Formula, Symmetry, Case, Functional, Remark, Result
4H-SiC, P63mc, "P on Si's site next to a vacancy of C, 4H polytype, charge 0, spin 1/2, on the quasi-cubic site of C and the quasi-cubic site of Si, about Cs symmetry, nucleus: Si with 4 C at 1.88 to 1.89 Å, 3.06 Å from the atom with the most spin, mean of 2 alike", DD-PBE0 on HSE06 geometries, -, site spin magnetisation (Voronoi-cell integration) 0.018 electrons
diamond cubic Si, Fd-3m, "interstitial Al, charge +2, spin 1/2, about Td symmetry, nucleus: Si with 4 Si at 2.35 to 2.36 Å, 4.73 Å from the atom with the most spin, mean of 4 alike", DFT-HSE06, -, site spin magnetisation (Voronoi-cell integration) 0.001 electrons; s-orbital spin population in the atom's PAW sphere 0.001 electrons
monoclinic hafnia, "P2₁/c, No. 14", "Al_Hf-N_O pair, charge -1, spin 1/2, on the O site with 3 Hf at a mean 2.08 Å, about C1 symmetry, nucleus: Hf with 6 O at 2.03 to 2.28 Å and 1 N at 2.17 Å, 2.17 Å from the atom with the most spin", DFT-HSE06, this charge is never the stable one, site spin magnetisation (Voronoi-cell integration) 0.002 electrons; s-orbital spin population in the atom's PAW sphere -0.001 electrons; d-orbital spin population in the atom's PAW sphere -0.001 electrons
α-quartz silicon dioxide, "P3₂21, No. 154", "Al_Si-B_Si pair, charge -1, spin 1/2, about C1 symmetry, nucleus: Si with 4 O at 1.60 to 1.62 Å, 3.61 Å from the atom with the most spin", r2SCAN on HSE06 geometries, "HSE06, which gave the structure, may spread the hole too far", site spin magnetisation (Voronoi-cell integration) 0.001 electrons
β-silicon nitride, -, "Cᵢ, charge +1, spin 1/2, about C1 symmetry, nucleus: Si with 4 N at 1.71 to 1.91 Å, 2.76 Å from the atom with the most spin", r2SCAN on HSE06 geometries, -, site spin magnetisation (Voronoi-cell integration) 0.023 electrons
hafnon (hafnium orthosilicate), -, "v_O-v_Si pair, charge -1, spin 1/2, about C1 symmetry, nucleus: Hf with 8 O at 2.05 to 2.27 Å, 2.05 Å from the atom with the most spin", r2SCAN on HSE06 geometries, this charge is never the stable one, site spin magnetisation (Voronoi-cell integration) -0.004 electrons
corundum (aluminum oxide), -, "v_Al, charge +2, spin 3/2, about C1 symmetry, nucleus: Al with 6 O at 1.82 to 2.00 Å, 3.49 Å from the atom with the most spin", DFT-HSE06, "a lower, rearranged state exists; the state is in doubt", site spin magnetisation (Voronoi-cell integration) -0.008 electrons; s-orbital spin population in the atom's PAW sphere -0.003 electrons; spin-up minus spin-down p occupation in the atom's PAW sphere -0.005 electrons; d-orbital spin population in the atom's PAW sphere -0.001 electrons
zinc-blende SiGe, F-43m, "vacancy of Si, an ordered alloy, charge -1, spin 3/2, about Td symmetry, nucleus: Si with 4 Ge at 2.40 to 2.42 Å, 2.42 Å from the atom with the most spin, mean of 12 alike", DFT-HSE06, -, site spin magnetisation (Voronoi-cell integration) 0.055 electrons; s-orbital spin population in the atom's PAW sphere 0.003 electrons; spin-up minus spin-down p occupation in the atom's PAW sphere 0.015 electrons; d-orbital spin population in the atom's PAW sphere 0.003 electrons
A-type lanthana, -, "v_O-v_O pair, charge -2, spin 1, on the O site with 6 La at a mean 2.73 Å and the O site with 4 La at a mean 2.39 Å, about Cs symmetry, nucleus: La with 6 O at 2.41 to 3.05 Å, with the most spin", DFT-HSE06, -, site spin magnetisation (Voronoi-cell integration) 0.484 electrons; s-orbital spin population in the atom's PAW sphere 0.008 electrons; spin-up minus spin-down p occupation in the atom's PAW sphere 0.020 electrons; d-orbital spin population in the atom's PAW sphere 0.166 electrons; f-projected spin magnetization within the atom's PAW sphere 0.021 electrons
zinc-blende GaAs, F-43m, "As on Ga's site, charge +1, spin 1/2, about Td symmetry, nucleus: Ga with 4 As at 2.44 to 2.47 Å, 2.47 Å from the atom with the most spin, mean of 12 alike", r2SCAN on HSE06 geometries, -, site spin magnetisation (Voronoi-cell integration) 0.005 electrons